Computed values

C8H2F4O4 [C2/m], at 4.5 GPa by HSE06+D3 (remark: doubtful) -> mean electron effective mass 2.80 m_e